Relaxed structures from a DFT study of NF3 adsorbed on bare Ta(110)

They can include metastable forms and reference structures, such as a clean host or a free molecule. Learned potentials proposed many of the starting structures, and made any amorphous part.

A slab (F3NTa64), relaxed in r2SCAN+rVV10 with the first 32 atoms held:
68
Lattice="11.4097 0 0 -3.8032 10.7572 0 0 0 24" pbc="T T F"
Ta 0.951 1.345 5
Ta 3.803 1.345 5
Ta 6.656 1.345 5
Ta 9.508 1.345 5
Ta 0 4.034 5
Ta 2.852 4.034 5
Ta 5.705 4.034 5
Ta 8.557 4.034 5
Ta -0.951 6.723 5
Ta 1.902 6.723 5
Ta 4.754 6.723 5
Ta 7.606 6.723 5
Ta -1.902 9.412 5
Ta 0.951 9.412 5
Ta 3.803 9.412 5
Ta 6.656 9.412 5
Ta 0 0 7.329
Ta 2.852 0 7.329
Ta 5.705 0 7.329
Ta 8.557 0 7.329
Ta -0.951 2.689 7.329
Ta 1.902 2.689 7.329
Ta 4.754 2.689 7.329
Ta 7.606 2.689 7.329
Ta -1.902 5.379 7.329
Ta 0.951 5.379 7.329
Ta 3.803 5.379 7.329
Ta 6.656 5.379 7.329
Ta -2.852 8.068 7.329
Ta 0 8.068 7.329
Ta 2.852 8.068 7.329
Ta 5.705 8.068 7.329
Ta 0.949 1.343 9.64
Ta 3.8 1.344 9.647
Ta 9.507 1.345 9.645
Ta -0.001 4.035 9.648
Ta 8.553 4.035 9.65
Ta 7.606 6.727 9.647
Ta -1.903 9.414 9.645
Ta 3.802 9.413 9.648
Ta 6.656 9.414 9.64
Ta 6.653 1.349 9.65
Ta 2.859 4.033 9.662
Ta 5.7 4.038 9.655
Ta -0.946 6.722 9.652
Ta 1.905 6.721 9.663
Ta 4.757 6.718 9.662
Ta 0.954 9.409 9.652
Ta -0.001 0 11.88
Ta 8.558 0.004 11.885
Ta 1.91 2.684 11.87
Ta 4.749 2.685 11.883
Ta 7.616 2.683 11.888
Ta 10.456 2.687 11.885
Ta -1.899 5.376 11.886
Ta 0.921 5.386 11.884
Ta 6.659 5.385 11.883
Ta -2.854 8.075 11.886
Ta -0.014 8.078 11.892
Ta 2.836 8.093 11.885
Ta 5.713 8.062 11.869
Ta -0.958 10.756 11.886
Ta 1.905 10.755 11.886
Ta 3.822 5.366 12.012
N 3.52 5.584 14.373
F 2.331 5.104 14.931
F 3.555 6.871 14.923
F 4.463 4.934 15.14

A slab (F3NTa64), relaxed in r2SCAN+rVV10 with the first 32 atoms held:
68
Lattice="11.4097 0 0 -3.8032 10.7572 0 0 0 24" pbc="T T F"
Ta 0.951 1.345 5
Ta 3.803 1.345 5
Ta 6.656 1.345 5
Ta 9.508 1.345 5
Ta 0 4.034 5
Ta 2.852 4.034 5
Ta 5.705 4.034 5
Ta 8.557 4.034 5
Ta -0.951 6.723 5
Ta 1.902 6.723 5
Ta 4.754 6.723 5
Ta 7.606 6.723 5
Ta -1.902 9.412 5
Ta 0.951 9.412 5
Ta 3.803 9.412 5
Ta 6.656 9.412 5
Ta 0 0 7.329
Ta 2.852 0 7.329
Ta 5.705 0 7.329
Ta 8.557 0 7.329
Ta -0.951 2.689 7.329
Ta 1.902 2.689 7.329
Ta 4.754 2.689 7.329
Ta 7.606 2.689 7.329
Ta -1.902 5.379 7.329
Ta 0.951 5.379 7.329
Ta 3.803 5.379 7.329
Ta 6.656 5.379 7.329
Ta -2.852 8.068 7.329
Ta 0 8.068 7.329
Ta 2.852 8.068 7.329
Ta 5.705 8.068 7.329
Ta 0.952 1.344 9.648
Ta 6.657 1.344 9.645
Ta 9.507 1.343 9.64
Ta 8.558 4.03 9.647
Ta 4.755 6.723 9.648
Ta 0.954 9.413 9.648
Ta 3.805 9.414 9.64
Ta 6.656 9.412 9.645
Ta 3.8 1.349 9.652
Ta -0.003 4.04 9.662
Ta 2.849 4.036 9.663
Ta 5.7 4.036 9.652
Ta -0.946 6.72 9.655
Ta 1.895 6.724 9.662
Ta 7.611 6.722 9.65
Ta -1.899 9.409 9.65
Ta 2.849 0.002 11.886
Ta 5.712 0.002 11.886
Ta 8.558 0 11.88
Ta 1.918 2.664 11.885
Ta 4.768 2.68 11.891
Ta 7.607 2.682 11.886
Ta 10.451 2.695 11.869
Ta 3.832 5.371 11.884
Ta 6.653 5.381 11.886
Ta 9.505 5.373 11.883
Ta 0.005 8.072 11.883
Ta 2.844 8.073 11.87
Ta 5.708 8.07 11.885
Ta 8.548 8.075 11.888
Ta 7.605 10.754 11.885
Ta 0.932 5.391 12.013
N 1.229 5.177 14.376
F 1.188 3.894 14.93
F 2.417 5.655 14.936
F 0.285 5.833 15.138

A slab (F3NTa64), relaxed in r2SCAN+rVV10 with the first 32 atoms held:
68
Lattice="11.4097 0 0 -3.8032 10.7572 0 0 0 24" pbc="T T F"
Ta 0.951 1.345 5
Ta 3.803 1.345 5
Ta 6.656 1.345 5
Ta 9.508 1.345 5
Ta 0 4.034 5
Ta 2.852 4.034 5
Ta 5.705 4.034 5
Ta 8.557 4.034 5
Ta -0.951 6.723 5
Ta 1.902 6.723 5
Ta 4.754 6.723 5
Ta 7.606 6.723 5
Ta -1.902 9.412 5
Ta 0.951 9.412 5
Ta 3.803 9.412 5
Ta 6.656 9.412 5
Ta 0 0 7.329
Ta 2.852 0 7.329
Ta 5.705 0 7.329
Ta 8.557 0 7.329
Ta -0.951 2.689 7.329
Ta 1.902 2.689 7.329
Ta 4.754 2.689 7.329
Ta 7.606 2.689 7.329
Ta -1.902 5.379 7.329
Ta 0.951 5.379 7.329
Ta 3.803 5.379 7.329
Ta 6.656 5.379 7.329
Ta -2.852 8.068 7.329
Ta 0 8.068 7.329
Ta 2.852 8.068 7.329
Ta 5.705 8.068 7.329
Ta 0.95 1.345 9.645
Ta 3.802 1.343 9.64
Ta 6.652 1.344 9.648
Ta -0.005 4.035 9.65
Ta 2.851 4.035 9.648
Ta -0.951 6.727 9.647
Ta -1.901 9.415 9.64
Ta 0.95 9.414 9.645
Ta 6.655 9.413 9.648
Ta 9.505 1.349 9.65
Ta 5.711 4.033 9.662
Ta 8.552 4.038 9.655
Ta 1.906 6.722 9.652
Ta 4.757 6.721 9.663
Ta 7.609 6.718 9.662
Ta 3.806 9.409 9.652
Ta 0.001 0.004 11.885
Ta 2.852 0.001 11.88
Ta -0.941 2.683 11.888
Ta 1.899 2.687 11.885
Ta 4.762 2.685 11.87
Ta 7.602 2.684 11.883
Ta -1.899 5.385 11.883
Ta 0.953 5.375 11.886
Ta 3.775 5.386 11.884
Ta -2.845 8.062 11.87
Ta 0 8.075 11.886
Ta 2.839 8.077 11.891
Ta 5.689 8.093 11.885
Ta 1.894 10.755 11.886
Ta 4.758 10.756 11.886
Ta 6.674 5.366 12.013
N 6.385 5.573 14.382
F 5.199 5.094 14.943
F 6.428 6.855 14.938
F 7.331 4.915 15.14

A slab (F3NTa64), relaxed in r2SCAN+rVV10 with the first 32 atoms held:
68
Lattice="11.4097 0 0 -3.8032 10.7572 0 0 0 24" pbc="T T F"
Ta 0.951 1.345 5
Ta 3.803 1.345 5
Ta 6.656 1.345 5
Ta 9.508 1.345 5
Ta 0 4.034 5
Ta 2.852 4.034 5
Ta 5.705 4.034 5
Ta 8.557 4.034 5
Ta -0.951 6.723 5
Ta 1.902 6.723 5
Ta 4.754 6.723 5
Ta 7.606 6.723 5
Ta -1.902 9.412 5
Ta 0.951 9.412 5
Ta 3.803 9.412 5
Ta 6.656 9.412 5
Ta 0 0 7.329
Ta 2.852 0 7.329
Ta 5.705 0 7.329
Ta 8.557 0 7.329
Ta -0.951 2.689 7.329
Ta 1.902 2.689 7.329
Ta 4.754 2.689 7.329
Ta 7.606 2.689 7.329
Ta -1.902 5.379 7.329
Ta 0.951 5.379 7.329
Ta 3.803 5.379 7.329
Ta 6.656 5.379 7.329
Ta -2.852 8.068 7.329
Ta 0 8.068 7.329
Ta 2.852 8.068 7.329
Ta 5.705 8.068 7.329
Ta 0.929 1.343 9.627
Ta 3.781 1.299 9.583
Ta 6.638 1.324 9.646
Ta 9.483 1.368 9.648
Ta -0.931 6.725 9.627
Ta 1.927 6.699 9.64
Ta 7.633 6.766 9.584
Ta -1.904 9.417 9.606
Ta 0.962 9.391 9.643
Ta 6.644 9.439 9.642
Ta 0.002 4.031 9.66
Ta 2.848 4.003 9.681
Ta 8.564 4.056 9.681
Ta 4.777 6.741 9.684
Ta 3.809 9.411 9.65
Ta 5.7 4.031 9.756
Ta -2.831 8.099 11.837
Ta -0.947 10.718 11.844
Ta 8.58 0.029 11.9
Ta 11.382 0.03 11.893
Ta -0.909 2.635 11.907
Ta 7.516 2.734 11.897
Ta 3.879 5.34 11.945
Ta 0.935 5.432 11.893
Ta -0.001 8.037 11.893
Ta 2.785 8.056 11.881
Ta 1.951 10.682 11.905
Ta 4.559 2.386 11.985
Ta 1.806 2.669 11.954
Ta -1.808 5.405 11.954
Ta 6.854 5.672 11.966
Ta 5.667 8.156 11.972
N 5.722 4.001 12.072
F 8.207 4.365 13.322
F 3.266 3.603 13.353
F 5.306 6.445 13.383

A slab (F3NTa64), relaxed in rev-vdW-DF2 with the first 32 atoms held:
68
Lattice="11.4314 0 0 -3.8105 10.7776 0 0 0 24.0456" pbc="T T F"
Ta 0.953 1.348 5.009
Ta 3.81 1.348 5.009
Ta 6.669 1.348 5.009
Ta 9.526 1.348 5.009
Ta 0 4.042 5.009
Ta 2.857 4.042 5.009
Ta 5.716 4.042 5.009
Ta 8.573 4.042 5.009
Ta -0.953 6.736 5.009
Ta 1.906 6.736 5.009
Ta 4.763 6.736 5.009
Ta 7.621 6.736 5.009
Ta -1.906 9.43 5.009
Ta 0.953 9.43 5.009
Ta 3.81 9.43 5.009
Ta 6.669 9.43 5.009
Ta 0 0 7.343
Ta 2.857 0 7.343
Ta 5.716 0 7.343
Ta 8.573 0 7.343
Ta -0.953 2.694 7.343
Ta 1.906 2.694 7.343
Ta 4.763 2.694 7.343
Ta 7.621 2.694 7.343
Ta -1.906 5.389 7.343
Ta 0.953 5.389 7.343
Ta 3.81 5.389 7.343
Ta 6.669 5.389 7.343
Ta -2.857 8.083 7.343
Ta 0 8.083 7.343
Ta 2.857 8.083 7.343
Ta 5.716 8.083 7.343
Ta 0.925 1.348 9.634
Ta 3.768 1.305 9.629
Ta -0.921 6.731 9.644
Ta 7.646 6.79 9.63
Ta 0.968 9.403 9.645
Ta 6.658 9.457 9.634
Ta 6.64 1.348 9.663
Ta 9.5 1.365 9.664
Ta 0.016 4.047 9.674
Ta 2.869 4.034 9.691
Ta 8.563 4.068 9.663
Ta 1.95 6.704 9.71
Ta 4.774 6.728 9.692
Ta -1.897 9.425 9.66
Ta 3.811 9.413 9.674
Ta 5.698 4.054 9.76
Ta 0.021 8.068 11.839
Ta 8.569 0.023 11.883
Ta 11.379 0.037 11.909
Ta 1.814 2.691 11.872
Ta 7.545 2.749 11.873
Ta 10.455 2.691 11.883
Ta -1.819 5.407 11.862
Ta -2.86 8.159 11.916
Ta 5.69 8.173 11.871
Ta 1.918 10.69 11.863
Ta -1.025 10.755 11.916
Ta 4.571 2.383 12.003
Ta 6.897 5.674 12.003
N 5.766 4.006 12.127
Ta 3.943 5.294 12.143
Ta 0.948 5.38 12.3
Ta 2.864 8.091 12.299
F 3.932 5.309 14.052
F 0.944 5.41 14.185
F 2.836 8.086 14.184

A slab (F3NTa64), relaxed in vdW-DF2 with the first 32 atoms held:
68
Lattice="11.7143 0 0 -3.9048 11.0444 0 0 0 24.6408" pbc="T T F"
Ta 0.976 1.381 5.133
Ta 3.905 1.381 5.133
Ta 6.834 1.381 5.133
Ta 9.762 1.381 5.133
Ta 0 4.142 5.133
Ta 2.928 4.142 5.133
Ta 5.857 4.142 5.133
Ta 8.786 4.142 5.133
Ta -0.976 6.902 5.133
Ta 1.953 6.902 5.133
Ta 4.881 6.902 5.133
Ta 7.809 6.902 5.133
Ta -1.953 9.663 5.133
Ta 0.976 9.663 5.133
Ta 3.905 9.663 5.133
Ta 6.834 9.663 5.133
Ta 0 0 7.525
Ta 2.928 0 7.525
Ta 5.857 0 7.525
Ta 8.786 0 7.525
Ta -0.976 2.761 7.525
Ta 1.953 2.761 7.525
Ta 4.881 2.761 7.525
Ta 7.809 2.761 7.525
Ta -1.953 5.523 7.525
Ta 0.976 5.523 7.525
Ta 3.905 5.523 7.525
Ta 6.834 5.523 7.525
Ta -2.928 8.283 7.525
Ta 0 8.283 7.525
Ta 2.928 8.283 7.525
Ta 5.857 8.283 7.525
Ta 3.863 1.343 9.873
Ta 0.948 1.379 9.871
Ta 6.806 1.38 9.898
Ta 9.736 1.399 9.899
Ta 0.015 4.144 9.92
Ta 2.941 4.139 9.928
Ta 8.776 4.168 9.898
Ta -0.945 6.896 9.877
Ta 4.889 6.893 9.926
Ta 7.831 6.955 9.872
Ta 0.992 9.637 9.877
Ta 3.908 9.648 9.92
Ta -1.945 9.659 9.907
Ta 6.825 9.691 9.872
Ta 5.838 4.155 9.98
Ta 1.997 6.871 9.951
Ta 7.742 2.809 12.149
Ta -1.859 5.543 12.141
Ta 0.036 8.258 12.116
Ta 1.966 10.948 12.14
Ta 8.789 0.042 12.179
Ta 11.669 0.033 12.197
Ta 10.697 2.746 12.179
Ta 1.856 2.762 12.151
Ta -2.942 8.342 12.208
Ta 5.826 8.374 12.153
Ta -1.035 11.037 12.209
Ta 4.689 2.453 12.302
Ta 7.057 5.804 12.299
N 5.913 4.101 12.421
Ta 4.013 5.444 12.43
Ta 0.977 5.517 12.622
Ta 2.937 8.279 12.623
F 4.032 5.418 14.377
F 0.929 5.51 14.54
F 2.929 8.328 14.542

A slab (F3NTa64), relaxed in rev-vdW-DF2 with the first 32 atoms held:
68
Lattice="11.4314 0 0 -3.8105 10.7776 0 0 0 24.0456" pbc="T T F"
Ta 0.953 1.348 5.009
Ta 3.81 1.348 5.009
Ta 6.669 1.348 5.009
Ta 9.526 1.348 5.009
Ta 0 4.042 5.009
Ta 2.857 4.042 5.009
Ta 5.716 4.042 5.009
Ta 8.573 4.042 5.009
Ta -0.953 6.736 5.009
Ta 1.906 6.736 5.009
Ta 4.763 6.736 5.009
Ta 7.621 6.736 5.009
Ta -1.906 9.43 5.009
Ta 0.953 9.43 5.009
Ta 3.81 9.43 5.009
Ta 6.669 9.43 5.009
Ta 0 0 7.343
Ta 2.857 0 7.343
Ta 5.716 0 7.343
Ta 8.573 0 7.343
Ta -0.953 2.694 7.343
Ta 1.906 2.694 7.343
Ta 4.763 2.694 7.343
Ta 7.621 2.694 7.343
Ta -1.906 5.389 7.343
Ta 0.953 5.389 7.343
Ta 3.81 5.389 7.343
Ta 6.669 5.389 7.343
Ta -2.857 8.083 7.343
Ta 0 8.083 7.343
Ta 2.857 8.083 7.343
Ta 5.716 8.083 7.343
Ta -1.912 9.447 9.632
Ta 0.958 9.431 9.618
Ta 3.821 9.414 9.641
Ta 3.771 1.344 9.652
Ta 6.631 1.303 9.68
Ta 0.917 1.363 9.672
Ta 9.496 1.351 9.661
Ta 2.857 4.038 9.662
Ta 5.705 4.017 9.668
Ta 8.577 4.046 9.722
Ta 0.006 4.061 9.674
Ta 1.934 6.729 9.657
Ta 4.799 6.719 9.668
Ta 7.665 6.749 9.704
Ta -0.917 6.771 9.698
Ta 6.67 9.433 9.667
Ta 6.695 5.31 11.845
Ta 11.405 0.043 11.935
Ta 1.889 2.687 11.936
Ta 4.613 2.731 11.902
Ta 10.41 2.739 11.868
Ta 1.086 5.319 11.91
Ta 3.827 5.39 11.925
Ta 2.934 8.071 11.886
Ta 5.716 8.067 11.915
Ta 0.132 8.2 11.941
Ta 4.826 10.694 11.874
Ta -1.053 10.776 11.874
N 8.562 4.036 12.048
Ta 8.516 8.222 11.991
Ta 1.828 10.647 11.954
Ta 7.42 2.407 12.083
Ta -1.707 5.645 12.13
F 5.907 1.643 13.388
F -0.124 6.504 13.362
F 8.83 6.921 13.62

A slab (F3NTa64), relaxed in vdW-DF2 with the first 32 atoms held:
68
Lattice="11.7143 0 0 -3.9048 11.0444 0 0 0 24.6408" pbc="T T F"
Ta 0.976 1.381 5.133
Ta 3.905 1.381 5.133
Ta 6.834 1.381 5.133
Ta 9.762 1.381 5.133
Ta 0 4.142 5.133
Ta 2.928 4.142 5.133
Ta 5.857 4.142 5.133
Ta 8.786 4.142 5.133
Ta -0.976 6.902 5.133
Ta 1.953 6.902 5.133
Ta 4.881 6.902 5.133
Ta 7.809 6.902 5.133
Ta -1.953 9.663 5.133
Ta 0.976 9.663 5.133
Ta 3.905 9.663 5.133
Ta 6.834 9.663 5.133
Ta 0 0 7.525
Ta 2.928 0 7.525
Ta 5.857 0 7.525
Ta 8.786 0 7.525
Ta -0.976 2.761 7.525
Ta 1.953 2.761 7.525
Ta 4.881 2.761 7.525
Ta 7.809 2.761 7.525
Ta -1.953 5.523 7.525
Ta 0.976 5.523 7.525
Ta 3.905 5.523 7.525
Ta 6.834 5.523 7.525
Ta -2.928 8.283 7.525
Ta 0 8.283 7.525
Ta 2.928 8.283 7.525
Ta 5.857 8.283 7.525
Ta 6.797 1.337 9.926
Ta 0.941 1.395 9.908
Ta 3.865 1.377 9.892
Ta 9.732 1.385 9.898
Ta 2.927 4.137 9.906
Ta 5.845 4.118 9.904
Ta 8.79 4.146 9.944
Ta 0.005 4.158 9.911
Ta -0.942 6.936 9.946
Ta 1.98 6.894 9.898
Ta 4.917 6.885 9.904
Ta 7.853 6.918 9.944
Ta 3.917 9.648 9.877
Ta -1.959 9.682 9.867
Ta 0.984 9.665 9.858
Ta 6.836 9.668 9.907
Ta 6.838 5.451 12.125
Ta 11.681 0.051 12.227
Ta 1.933 2.745 12.229
Ta 4.719 2.808 12.186
Ta 10.686 2.795 12.153
Ta 1.117 5.431 12.194
Ta 3.927 5.522 12.219
Ta 3.017 8.274 12.176
Ta 5.867 8.259 12.202
Ta 0.152 8.417 12.233
Ta 1.879 10.894 12.245
Ta -1.085 11.031 12.164
Ta 4.941 10.96 12.161
N 8.777 4.131 12.346
Ta -2.987 8.446 12.273
Ta 7.616 2.476 12.382
Ta -1.756 5.759 12.424
F 6.052 1.698 13.695
F -0.113 6.661 13.66
F 9.082 7.109 13.919
